crystal & symmetry & case & method & remark & result \\
\hline
α-cristobalite SiO2(101) with 4.9 single silanols per nm² & - & band of the Si-O stretch of OH bonded to Si (mixed with the bend of OH bonded to Si; motion of the slab's own bonds; 3 modes per cell) at the reacting site before the step O-H* + SiPh(OMe)3 → O-SiPh(OMe)2* + MeOH, 1.6 nm² cell & r²SCAN+rVV10 & such values missed their lab check in r2SCAN+rVV10 & harmonic vibrational frequency (intensity-weighted average) 908 1/cm; harmonic wavenumber after deuteration (H → D) 906 1/cm \\
(0001)-oriented β-Si$_3$N$_4$ with 6.0 NH$_2$ and 6.0 NH surface species per nm² & - & band of the symmetric N-H stretch of weakly hydrogen-bonded NH2 bonded to Si (one mode per cell) at the reacting site after the step N-H* + HfCp(NMe2)3 → N-Hf(C5H5)(NMe2)2* + HNMe2, 1.5 nm² surface cell & r²SCAN+rVV10 & such values missed their lab check in r2SCAN+rVV10; the product may have lower forms & harmonic frequency 3491 1/cm; harmonic wavenumber after deuteration (H → D) 2524 1/cm \\
gaseous TiCl(OH) & - & name: chloro(hydroxo)titanium & ωB97X-D3(BJ) & - & mode 1 harmonic frequency (6 modes sorted low to high) 20 1/cm; mode 2 harmonic frequency (6 modes sorted low to high) 388 1/cm; mode 3 harmonic frequency (6 modes sorted low to high) 446 1/cm; mode 4 harmonic frequency (6 modes sorted low to high) 454 1/cm; mode 5 harmonic frequency (6 modes sorted low to high) 739 1/cm; mode 6 harmonic frequency (6 modes sorted low to high) 3983 1/cm \\
gaseous SbFBr2⁺ & - & doublet, cation of: dibromofluoroantimony & ωB97X-D3(BJ) & - & mode 1 harmonic frequency (6 modes sorted low to high) 125 1/cm; mode 2 harmonic frequency (6 modes sorted low to high) 142 1/cm; mode 3 harmonic frequency (6 modes sorted low to high) 171 1/cm; mode 4 harmonic frequency (6 modes sorted low to high) 196 1/cm; mode 5 harmonic frequency (6 modes sorted low to high) 284 1/cm; mode 6 harmonic frequency (6 modes sorted low to high) 696 1/cm \\
monoclinic HfO2 & P21/c & C on O's site next to S on O's site, charge +4, at a 3-fold site of O, C1 symmetry, local vibrational mode: the 2nd highest of 3, mainly a stretch of O-C & RPBE at r²SCAN's lattice & its lab check passed, but had no case like this & harmonic vibrational frequency 1105 1/cm \\
Si(001)-2×1 with all other surface sites capped by H & - & band of the antisymmetric deformation of SiH3 bonded to Si (2 modes per cell) at the reacting site after the step Si2H6(g) → Si2H5* + H* (at the two atoms of one dimer (bare Si and bare Ge)), 2.4 nm² surface cell & PBEsol & the product may have lower forms & harmonic vibrational frequency (intensity-weighted average) 881 1/cm \\
4H-SiC & - & O$_\text{i}$–O$_\text{C}$ pair, 4H polytype, charge 0, C1 but nearly Cs symmetry, local vibrational mode: the 2nd highest of 3, an asymmetric Si-O-Si stretch & PBEsol at r²SCAN's lattice & - & harmonic vibrational frequency 1093 1/cm \\
Ge & - & Sb$_\text{Ge}$–S$_\text{Ge}$ pair, at the measured lattice, charge +1, C3v symmetry, local vibrational mode: the only one, 2-fold degenerate & HSE06 & - & harmonic frequency calculated in the 64-atom host supercell with one k-point 315 1/cm \\
alpha-Al$_2$O$_3$ & R$\bar{3}$c, No. 167 & H$_\text{i}$ center, charge -1, S6 symmetry, local vibrational mode: the highest of 2, an asymmetric Al-H-Al stretch & r2SCAN & rough, as the stretch pulls hard on its neighbours & harmonic vibrational frequency 2198 1/cm; wavenumber ν̃ in the harmonic approximation for ²H on the defect's H site 1571 1/cm \\
gaseous IrH2F⁺ & - & doublet, cation of: fluorodihydridoiridium & ωB97X-D3(BJ) & - & mode 1 harmonic frequency (6 modes sorted low to high) 542 1/cm; mode 2 harmonic frequency (6 modes sorted low to high) 644 1/cm; mode 3 harmonic frequency (6 modes sorted low to high) 775 1/cm; mode 4 harmonic frequency (6 modes sorted low to high) 808 1/cm; mode 5 harmonic frequency (6 modes sorted low to high) 2442 1/cm; mode 6 harmonic frequency (6 modes sorted low to high) 2482 1/cm \\
(2×1)-reconstructed Si$_{0.5}$Ge$_{0.5}$(100) surface with each dimer atom capped by a single H & - & band of the Si-H stretch of SiH bonded to three Ge (mixed with the Si-H stretch of SiH bonded to two Ge and Si; one mode per cell), 1.2 nm² surface cell & PBEsol & one random arrangement of the alloy & harmonic frequency 2094 1/cm \\
2H-MoS$_2$ & P6$_3$/mmc, No. 194 & C$_\text{S}$ center, 2H polytype, at the measured lattice, charge 0, C3v symmetry, local vibrational mode: the highest of 2, 2-fold degenerate & HSE06 & - & harmonic vibrational frequency 640 1/cm \\